First-principles data

## Ga2AlAs3 (P63mc)
optB88-vdW results
volume: 24 Å³ per atom